Computed values

compound  symmetry  system  functional  result
tetragonal Mg3CdZr4Zn4  I4mm, No. 107  -  r2SCAN+SOC  volume 19.4 Å³ per atom
TiHfNiAu  P4mm  on the lattice of TiTaNiAu  r²SCAN  resistivity times mean free path, ρλ (in the basal plane) 11.06 10⁻¹⁶ Ω m²; resistivity times mean free path, ρλ (along c) 16.93 10⁻¹⁶ Ω m²